Relaxed structures from a DFT study of W on Hf's site beside a vacancy of S in free-standing monolayer 1T-HfS2

They can include metastable forms and reference structures, such as a clean host or a free molecule. Learned potentials proposed many of the starting structures, and made any amorphous part.

A slab (Hf35S71W, charge -2), relaxed in HSE06:
107
Lattice="21.8967 0 0 -10.9484 18.9631 0 0 0 19" pbc="T T F"
S 10.946 16.659 7.824
S 18.091 4.244 7.945
S 0 4.159 8.016
S 3.804 4.244 7.95
S -1.855 7.389 8.071
S 1.852 7.389 8.072
S 5.499 7.374 8.123
S 16.393 7.375 8.121
S 7.297 10.538 8.129
S 10.946 10.499 8.102
S 14.595 10.539 8.128
S -3.662 10.562 8.147
S -0.002 10.564 8.135
S 3.658 10.561 8.148
S 9.113 13.674 8.069
S 12.779 13.675 8.069
S 5.431 1.014 8.211
S 9.112 1.023 8.234
S 12.78 1.022 8.231
S 16.461 1.014 8.205
S 7.317 4.191 8.172
S 10.945 4.188 8.186
S 14.575 4.191 8.168
S 9.125 7.348 8.154
S 12.767 7.349 8.152
S -5.483 13.735 8.189
S -1.832 13.716 8.207
S 1.828 13.716 8.206
S 5.479 13.734 8.187
S -3.678 16.845 8.235
S -0.002 16.843 8.24
S 3.674 16.844 8.232
S -7.304 16.89 8.158
S 7.301 16.888 8.154
S 1.568 0.954 8.278
S 20.326 0.954 8.272
Hf 2.058 3.21 9.184
Hf 19.836 3.209 9.178
Hf -0.002 6.292 9.433
Hf 3.692 6.385 9.538
Hf 18.2 6.386 9.535
Hf -1.828 9.503 9.541
Hf 1.824 9.502 9.541
Hf 10.946 12.747 9.487
Hf 9.296 15.954 9.525
Hf 12.595 15.955 9.525
W 10.946 18.356 9.491
Hf 5.531 3.08 9.586
Hf 9.134 3.127 9.617
Hf 12.759 3.127 9.613
Hf 16.363 3.081 9.579
Hf 7.311 6.323 9.599
Hf 10.947 6.336 9.602
Hf 14.582 6.324 9.596
Hf 5.517 9.545 9.565
Hf 9.137 9.528 9.554
Hf 12.755 9.529 9.554
Hf 16.375 9.546 9.564
Hf -3.696 12.681 9.624
Hf -0.002 12.671 9.629
Hf 3.692 12.681 9.623
Hf 7.376 12.75 9.578
Hf 14.515 12.753 9.579
Hf -3.75 18.92 9.642
Hf 3.748 18.92 9.637
Hf -5.613 15.842 9.684
Hf -1.867 15.812 9.676
Hf 1.865 15.812 9.675
Hf 5.611 15.842 9.68
Hf -7.597 18.881 9.661
Hf -0.001 18.93 9.657
Hf 7.595 18.881 9.656
S -1.813 5.132 10.802
S 1.807 5.133 10.805
S 3.521 2.197 10.919
S 18.372 2.196 10.913
S -0.003 8.358 10.928
S 5.442 5.265 10.978
S 9.119 5.266 11.038
S 12.776 5.265 11.036
S 16.451 5.263 10.973
S -3.638 8.404 10.98
S 3.633 8.405 10.982
S 7.3 8.434 11.003
S 10.947 8.437 11.008
S 14.593 8.433 11.002
S -5.497 11.576 11.021
S -1.831 11.554 11.02
S 1.827 11.554 11.019
S 5.493 11.576 11.02
S 9.146 11.59 10.981
S 12.747 11.59 10.981
S 10.946 14.69 11.011
S 7.273 2.111 11.074
S 10.948 2.111 11.08
S 14.622 2.111 11.068
S -7.361 14.745 11.056
S -3.679 14.738 11.082
S -0.001 14.734 11.083
S 3.675 14.739 11.079
S 7.357 14.745 11.053
S -5.559 17.931 11.091
S -1.85 17.914 11.093
S 1.849 17.915 11.091
S 5.557 17.932 11.085
S -9.264 17.879 11.176
S 9.258 17.878 11.175

A slab (Hf35S71W, charge +2, net moment 2 μB), relaxed in rev-vdW-DF2:
107
Lattice="21.7761 0 0 -10.888 18.8586 0 0 0 19" pbc="T T F"
S 3.79 4.261 7.887
S 10.896 16.584 7.902
S -0.026 4.133 7.99
S 17.986 4.259 7.961
S -1.864 7.341 8.043
S 1.846 7.347 8.018
S -0.003 10.486 8.05
S 1.635 0.982 8.073
S 5.446 1.05 8.056
S 9.076 1.059 8.129
S 12.71 1.064 8.146
S 16.356 1.053 8.127
S 7.291 4.202 8.126
S 5.491 7.34 8.102
S 16.284 7.341 8.145
S -3.667 10.472 8.105
S 3.659 10.481 8.083
S 7.29 10.465 8.141
S -5.476 13.602 8.119
S -1.824 13.627 8.083
S 1.825 13.628 8.083
S 5.471 13.621 8.103
S 9.098 13.581 8.131
S 12.689 13.602 8.144
S -7.302 16.712 8.073
S -3.636 16.764 8.079
S 0.002 16.772 8.101
S 3.646 16.769 8.098
S 7.288 16.763 8.084
S 20.153 1.014 8.19
S 10.896 4.206 8.177
S 14.5 4.201 8.174
S 9.098 7.332 8.187
S 12.694 7.333 8.213
S 10.899 10.46 8.196
S 14.485 10.467 8.167
Hf 2.047 3.272 9.13
Hf 19.72 3.294 9.231
W 10.877 18.415 9.203
Hf 0.006 6.302 9.398
Hf -7.302 18.85 9.411
Hf 5.524 3.125 9.544
Hf 3.676 6.375 9.515
Hf 1.814 9.448 9.487
Hf -1.799 9.452 9.493
Hf -3.616 12.583 9.535
Hf 0.009 12.584 9.52
Hf 3.635 12.577 9.535
Hf -5.421 15.725 9.515
Hf -1.803 15.715 9.546
Hf 1.822 15.715 9.544
Hf 5.451 15.708 9.543
Hf -3.64 18.841 9.536
Hf 7.298 18.829 9.542
Hf 9.095 3.134 9.596
Hf 12.678 3.132 9.621
Hf 16.246 3.118 9.619
Hf 7.272 6.292 9.612
Hf -3.673 6.373 9.567
Hf 9.069 9.424 9.636
Hf 16.32 9.444 9.597
Hf 5.471 9.47 9.562
Hf 10.868 12.544 9.64
Hf 14.535 12.528 9.605
Hf 7.272 12.593 9.577
Hf 12.768 15.592 9.613
Hf 9.064 15.699 9.567
Hf 0.002 18.844 9.568
Hf 3.643 18.834 9.554
Hf 10.883 6.288 9.67
Hf 14.493 6.287 9.66
Hf 12.686 9.418 9.676
S 3.498 2.133 10.813
S -1.787 5.149 10.849
S 1.805 5.11 10.789
S -9.27 17.901 10.846
S 18.266 2.147 10.904
S 0.006 8.328 10.912
S -5.528 17.836 10.94
S 9.23 17.841 10.905
S 7.222 2.072 11.017
S 5.399 5.218 10.978
S 16.374 5.23 11.032
S -3.594 8.389 11.011
S 3.598 8.369 10.977
S -5.423 11.54 11.039
S -1.803 11.513 10.968
S 1.809 11.509 10.963
S 5.427 11.528 11.012
S -7.246 14.695 11.047
S -3.642 14.678 10.984
S 0 14.66 10.985
S 3.64 14.67 10.989
S 7.262 14.685 11.017
S 10.891 14.694 11.03
S -1.84 17.803 10.998
S 1.829 17.798 11.007
S 5.5 17.818 10.997
S 10.877 2.069 11.055
S 14.53 2.063 11.059
S 9.05 5.214 11.073
S 12.705 5.215 11.098
S 7.23 8.382 11.055
S 10.874 8.381 11.113
S 14.544 8.388 11.087
S 9.054 11.537 11.074
S 12.715 11.54 11.082

A slab (Hf35S71W, charge +1, net moment 3 μB), relaxed in rev-vdW-DF2:
107
Lattice="21.7761 0 0 -10.888 18.8586 0 0 0 19" pbc="T T F"
S 3.788 4.253 7.927
S 17.988 4.253 7.928
S 10.888 16.579 7.922
S 0 4.133 7.995
S -1.851 7.346 8.039
S 1.851 7.346 8.038
S 5.426 1.04 8.115
S 9.069 1.049 8.148
S 12.707 1.049 8.148
S 16.35 1.041 8.115
S 7.282 4.192 8.142
S 14.495 4.192 8.143
S 5.484 7.337 8.114
S 16.293 7.337 8.115
S -3.655 10.482 8.1
S 0 10.488 8.068
S 3.654 10.482 8.099
S 7.28 10.465 8.135
S 14.497 10.465 8.135
S -5.464 13.623 8.116
S -1.823 13.628 8.105
S 1.823 13.628 8.105
S 5.464 13.623 8.115
S 9.082 13.587 8.109
S 12.694 13.587 8.11
S -7.284 16.756 8.083
S -3.644 16.76 8.114
S 0 16.765 8.123
S 3.644 16.76 8.113
S 7.284 16.756 8.083
S 1.628 0.989 8.156
S 20.147 0.989 8.155
S 10.888 4.194 8.165
S 9.087 7.326 8.173
S 12.69 7.326 8.173
S 10.888 10.457 8.155
Hf 2.051 3.27 9.185
Hf 19.725 3.27 9.185
W 10.887 18.421 9.302
Hf 0 6.296 9.411
Hf -3.678 6.375 9.543
Hf 3.678 6.376 9.542
Hf -1.81 9.45 9.505
Hf 1.81 9.45 9.505
Hf 0 12.588 9.542
Hf -7.343 18.83 9.518
Hf 7.344 18.83 9.517
Hf 5.525 3.112 9.579
Hf 9.095 3.128 9.601
Hf 12.681 3.128 9.601
Hf 16.251 3.112 9.58
Hf 7.277 6.292 9.617
Hf 10.888 6.294 9.642
Hf 14.5 6.292 9.618
Hf 9.079 9.435 9.617
Hf 12.697 9.435 9.617
Hf 5.475 9.474 9.57
Hf 16.301 9.473 9.571
Hf -3.639 12.582 9.555
Hf 3.639 12.582 9.554
Hf 7.283 12.601 9.577
Hf 10.888 12.569 9.588
Hf 14.492 12.601 9.578
Hf -5.468 15.717 9.562
Hf -1.822 15.715 9.569
Hf 1.822 15.716 9.569
Hf 5.468 15.718 9.562
Hf 9.092 15.704 9.559
Hf 12.684 15.704 9.559
Hf -3.658 18.83 9.559
Hf 0 18.838 9.581
Hf 3.659 18.83 9.559
S -1.797 5.126 10.823
S 1.797 5.126 10.822
S 3.509 2.154 10.877
S 18.268 2.153 10.877
S 0 8.325 10.924
S -9.212 17.837 10.948
S 9.212 17.838 10.949
S 7.237 2.075 11.044
S 14.539 2.074 11.044
S 5.409 5.228 10.999
S 16.367 5.228 11
S -3.602 8.376 10.996
S 3.601 8.375 10.995
S -5.436 11.527 11.021
S -1.809 11.508 10.982
S 1.809 11.508 10.982
S 5.435 11.527 11.021
S 9.071 11.535 11.047
S 12.705 11.535 11.048
S -7.273 14.68 11.021
S -3.645 14.671 11.008
S 0 14.659 11.007
S 3.645 14.671 11.007
S 7.272 14.679 11.021
S 10.888 14.675 11.025
S -5.512 17.827 10.996
S -1.834 17.803 11.021
S 1.834 17.803 11.021
S 5.511 17.827 10.995
S 10.888 2.076 11.056
S 9.064 5.22 11.067
S 12.712 5.22 11.067
S 7.242 8.386 11.05
S 10.888 8.383 11.078
S 14.533 8.386 11.051

A slab (Hf35S71W, net moment 2 μB), relaxed in rev-vdW-DF2:
107
Lattice="21.7761 0 0 -10.888 18.8586 0 0 0 19" pbc="T T F"
S 10.889 16.591 7.899
S 0 4.132 8.041
S 3.78 4.245 7.972
S 17.996 4.245 7.972
S -1.85 7.348 8.086
S 1.849 7.348 8.086
S 0 10.495 8.126
S 9.081 13.59 8.132
S 12.696 13.59 8.133
S -7.282 16.761 8.141
S 7.281 16.762 8.14
S 1.609 0.968 8.239
S 5.418 1.028 8.173
S 9.068 1.034 8.203
S 12.708 1.034 8.203
S 16.357 1.029 8.173
S 20.167 0.968 8.238
S 7.279 4.183 8.18
S 10.888 4.181 8.197
S 14.497 4.183 8.18
S 5.478 7.335 8.15
S 9.083 7.317 8.195
S 12.693 7.318 8.195
S 16.298 7.335 8.151
S 10.888 10.449 8.166
S -3.651 10.49 8.151
S 3.651 10.49 8.151
S 7.273 10.47 8.163
S 14.503 10.47 8.164
S -5.462 13.63 8.171
S -1.823 13.63 8.174
S 1.823 13.631 8.174
S 5.462 13.631 8.17
S -3.649 16.753 8.182
S 0 16.756 8.193
S 3.649 16.753 8.182
Hf 2.047 3.258 9.233
Hf 19.729 3.259 9.235
W 10.887 18.359 9.401
Hf 0 6.296 9.456
Hf 5.52 3.093 9.618
Hf 9.092 3.118 9.637
Hf 12.684 3.118 9.636
Hf 16.256 3.092 9.618
Hf 7.276 6.287 9.645
Hf 14.5 6.287 9.645
Hf 3.682 6.373 9.586
Hf 18.093 6.373 9.587
Hf 9.081 9.444 9.631
Hf 12.695 9.444 9.632
Hf -1.815 9.454 9.556
Hf 1.814 9.455 9.556
Hf 5.486 9.482 9.608
Hf 16.29 9.482 9.608
Hf -3.65 12.592 9.619
Hf 0 12.597 9.611
Hf 3.651 12.592 9.618
Hf 7.302 12.631 9.618
Hf 10.888 12.587 9.593
Hf 14.474 12.63 9.619
Hf -5.509 15.723 9.634
Hf -1.836 15.72 9.643
Hf 1.835 15.72 9.643
Hf 5.509 15.724 9.634
Hf 9.161 15.738 9.588
Hf 12.616 15.737 9.591
Hf -7.394 18.817 9.595
Hf -3.679 18.824 9.618
Hf 0 18.831 9.64
Hf 3.68 18.824 9.618
Hf 7.396 18.818 9.594
Hf 10.888 6.294 9.662
S 3.509 2.161 10.931
S 18.266 2.161 10.932
S -1.797 5.124 10.867
S 1.798 5.123 10.866
S 5.414 5.229 11.034
S 16.362 5.229 11.035
S 0 8.322 10.971
S -3.607 8.373 11.038
S 3.607 8.373 11.037
S -1.813 11.503 11.04
S 1.813 11.503 11.04
S -9.194 17.811 11.047
S 9.193 17.81 11.048
S 7.237 2.078 11.094
S 10.888 2.081 11.101
S 14.539 2.078 11.094
S 9.066 5.221 11.094
S 12.709 5.221 11.094
S 7.251 8.384 11.076
S 10.888 8.382 11.095
S 14.525 8.384 11.077
S -5.448 11.523 11.066
S 5.448 11.523 11.065
S 9.078 11.527 11.068
S 12.697 11.527 11.069
S 10.888 14.635 11.073
S -7.298 14.677 11.08
S -3.655 14.667 11.073
S 0 14.659 11.076
S 3.655 14.667 11.073
S 7.299 14.677 11.08
S -5.517 17.824 11.064
S -1.837 17.807 11.085
S 1.837 17.807 11.085
S 5.516 17.824 11.064

A slab (Hf35S71W, charge -1, net moment 1 μB), relaxed in rev-vdW-DF2:
107
Lattice="21.7761 0 0 -10.888 18.8586 0 0 0 19" pbc="T T F"
S 3.773 4.234 7.931
S 10.93 16.587 7.863
S -0.014 4.139 8.01
S 17.995 4.24 7.961
S 7.276 4.176 8.141
S -1.854 7.349 8.072
S 5.471 7.335 8.109
S 9.082 7.314 8.147
S 16.301 7.334 8.133
S 1.841 7.352 8.059
S 10.892 10.449 8.117
S -3.649 10.492 8.141
S -0.003 10.501 8.116
S 3.644 10.5 8.126
S 7.268 10.479 8.118
S 14.51 10.471 8.137
S 9.082 13.598 8.071
S 12.708 13.589 8.094
S -7.277 16.759 8.119
S 7.261 16.768 8.113
S 1.586 0.948 8.202
S 5.41 1.015 8.15
S 9.063 1.022 8.185
S 12.709 1.026 8.191
S 16.367 1.021 8.166
S 20.172 0.973 8.229
S 10.889 4.174 8.164
S 14.502 4.177 8.163
S 12.699 7.315 8.161
S -5.458 13.632 8.161
S -1.822 13.631 8.172
S 1.822 13.635 8.168
S 5.458 13.647 8.157
S -3.651 16.746 8.176
S 0 16.75 8.189
S 3.654 16.751 8.184
Hf 2.034 3.228 9.181
Hf 19.722 3.242 9.227
Hf -0.001 6.283 9.438
W 10.79 18.323 9.412
Hf 3.675 6.37 9.545
Hf -1.811 9.453 9.546
Hf 1.819 9.457 9.54
Hf 10.871 12.624 9.536
Hf 9.189 15.813 9.542
Hf 5.509 3.086 9.575
Hf 9.088 3.113 9.6
Hf 12.686 3.11 9.609
Hf 16.263 3.069 9.601
Hf 7.271 6.292 9.597
Hf 10.885 6.298 9.617
Hf 14.499 6.284 9.623
Hf 18.093 6.368 9.575
Hf 5.489 9.499 9.566
Hf 9.079 9.461 9.572
Hf 12.685 9.456 9.594
Hf 16.288 9.483 9.591
Hf -3.653 12.597 9.613
Hf 0.008 12.601 9.612
Hf 3.668 12.608 9.609
Hf 14.466 12.631 9.6
Hf 7.323 12.672 9.581
Hf -5.528 15.73 9.629
Hf -1.835 15.721 9.643
Hf 1.855 15.723 9.645
Hf 12.595 15.73 9.565
Hf -7.439 18.812 9.565
Hf -3.691 18.818 9.602
Hf 0.01 18.825 9.626
Hf 3.714 18.817 9.61
Hf 7.474 18.783 9.615
Hf 5.552 15.743 9.653
S 1.8 5.107 10.826
S 3.501 2.161 10.898
S 18.265 2.164 10.933
S -1.797 5.124 10.853
S 5.413 5.228 10.99
S 16.356 5.229 11.016
S 0.004 8.319 10.953
S -3.61 8.372 11.024
S 3.613 8.366 11.005
S 7.254 8.385 11.027
S 10.879 8.384 11.049
S 14.515 8.385 11.048
S -1.814 11.501 11.033
S 1.818 11.499 11.028
S 5.459 11.519 11.037
S 9.083 11.527 11.021
S 12.684 11.526 11.03
S 10.881 14.623 11.049
S -9.242 17.805 11.023
S -5.534 17.831 11.048
S 7.229 2.086 11.063
S 10.881 2.089 11.077
S 14.533 2.084 11.081
S 9.061 5.225 11.051
S 12.699 5.224 11.063
S -5.454 11.519 11.052
S -7.306 14.671 11.066
S -3.659 14.668 11.069
S -0.001 14.659 11.074
S 3.654 14.662 11.077
S 7.309 14.672 11.07
S -1.844 17.813 11.075
S 1.834 17.812 11.08
S 5.512 17.826 11.075
S 9.169 17.791 11.137

A slab (Hf35S71W, charge -2), relaxed in rev-vdW-DF2:
107
Lattice="21.7761 0 0 -10.888 18.8586 0 0 0 19" pbc="T T F"
S 3.774 4.226 7.948
S 18.003 4.225 7.946
S 10.89 16.56 7.867
S 0.001 4.137 8.006
S 1.846 7.35 8.068
S 5.472 7.331 8.122
S 16.303 7.331 8.119
S -1.845 7.35 8.066
S 10.887 10.446 8.109
S -3.645 10.499 8.139
S 0.001 10.502 8.126
S 3.645 10.499 8.142
S 7.265 10.476 8.127
S 14.51 10.476 8.124
S 9.073 13.589 8.067
S 12.703 13.589 8.066
S -7.269 16.766 8.121
S 7.268 16.766 8.123
S 1.583 0.945 8.221
S 20.195 0.944 8.224
S 5.405 1.008 8.172
S 9.063 1.016 8.207
S 12.712 1.016 8.207
S 16.372 1.007 8.173
S 7.273 4.169 8.16
S 10.887 4.168 8.172
S 14.502 4.169 8.157
S 9.078 7.31 8.154
S 12.697 7.31 8.152
S -5.457 13.644 8.168
S -1.822 13.633 8.187
S 1.822 13.633 8.189
S 5.457 13.644 8.171
S -3.655 16.745 8.202
S 0 16.745 8.211
S 3.655 16.745 8.203
Hf 2.043 3.211 9.203
Hf 19.734 3.21 9.202
Hf 0 6.268 9.443
W 10.885 18.295 9.448
Hf 10.888 12.652 9.527
Hf 5.503 3.065 9.592
Hf 9.086 3.106 9.613
Hf 12.69 3.106 9.611
Hf 16.273 3.066 9.59
Hf 7.272 6.289 9.614
Hf 10.888 6.3 9.617
Hf 14.504 6.289 9.611
Hf -3.677 6.366 9.556
Hf 3.676 6.365 9.56
Hf -1.816 9.453 9.552
Hf 1.816 9.453 9.553
Hf 5.491 9.497 9.581
Hf 9.088 9.47 9.577
Hf 12.688 9.47 9.575
Hf 16.285 9.497 9.578
Hf -3.67 12.607 9.626
Hf 0 12.6 9.632
Hf 3.671 12.608 9.628
Hf 7.33 12.666 9.594
Hf 14.446 12.666 9.592
Hf 9.197 15.791 9.552
Hf 12.58 15.787 9.551
Hf -7.502 18.776 9.618
Hf -3.72 18.813 9.625
Hf 0 18.819 9.647
Hf 3.72 18.813 9.625
Hf 7.501 18.777 9.623
Hf -5.561 15.741 9.663
Hf -1.852 15.72 9.667
Hf 1.853 15.72 9.668
Hf 5.564 15.743 9.665
S -1.799 5.107 10.836
S 1.798 5.107 10.838
S 3.499 2.16 10.929
S 18.276 2.162 10.929
S 5.414 5.226 11.005
S 16.362 5.227 11.002
S -0.001 8.314 10.958
S -3.612 8.363 11.016
S 3.612 8.364 11.019
S 7.26 8.385 11.039
S 10.889 8.386 11.046
S 14.517 8.385 11.036
S -1.818 11.495 11.042
S 1.817 11.495 11.044
S 9.092 11.526 11.026
S 12.686 11.526 11.025
S 7.231 2.087 11.085
S 10.888 2.091 11.091
S 14.544 2.089 11.084
S 9.07 5.225 11.061
S 12.707 5.225 11.059
S -5.461 11.515 11.053
S 5.462 11.515 11.055
S 10.89 14.617 11.059
S -7.309 14.666 11.084
S -3.659 14.662 11.095
S 0 14.656 11.095
S 3.658 14.662 11.096
S 7.31 14.666 11.085
S -9.215 17.783 11.13
S -5.528 17.828 11.086
S -1.842 17.812 11.099
S 1.841 17.813 11.1
S 5.526 17.828 11.088
S 9.212 17.783 11.133
